Computed values

At the r2SCAN level, the (11-20) surface of Hg2Zn2SeTe3 (space group P3m1, No. 156) (slab thickness = 6.6 Å) shows an ionization potential of 5.62 eV.
According to r2SCAN+D3(BJ), a free-standing 2D crystal of boron monoselenide (space group R-3m, No. 166) (layer count 1) has a share of 589 nm light that the free film absorbs of 0.000 % and a share of 193 nm light that the free film absorbs of 26.83 %.
According to rMS-RPBEl, As substituting for Sb in Pd6SiSb2 (space group P31m) (1 in 12) (remark: doubtful: it includes the strain energy of another functional's geometry) has a substitution energy of 0.16 eV.
At the LDA level, a neutral Br-site vacancy (V_Br) in thallium bromide (space group Cmcm, No. 63) (Br-rich limit, 24-atom supercell) (remark: doubtful: it includes the strain energy of another functional's geometry) shows a formation energy of 3.33 eV.
According to HSE06, the scandium molybdenum tungsten oxide Sc4MoWO12 (space group Amm2, No. 38) has a calculated band gap of 4.67 eV.
According to HISS, chalcopyrite cadmium tin phosphide (space group I-42d, No. 122) has a calculated widest gap near the Fermi level of 1.595 eV and a calculated gap between filled and empty levels of 1.595 eV. Measurements on CdSnP2 (I-42d) find a band gap of 1.17 eV (chalcopyrite, direct, lowest interband transition A).
At the PBEsol level, the (010) surface of ruthenium bismuth antimonide RuBiSb (space group P2_1/c, No. 14) (slab thickness = 13.6 Å) shows a surface energy of 1.17 J/m2.
At the r2SCAN+rVV10 level, the (110) surface of sodium lithium antimonide NaLi2Sb (space group Fm-3m, No. 225) (slab thickness = 12.0 Å) shows an ionization potential of 3.92 eV.